crystal, symmetry, method, remark, energy of mixing from V2Co and Zr2Co in the I4/mcm structure [meV/atom]
Zr₃VCo₂, #42, DFT (r2SCAN), doubtful: the cell and its end members may not have kept one structure, 98.65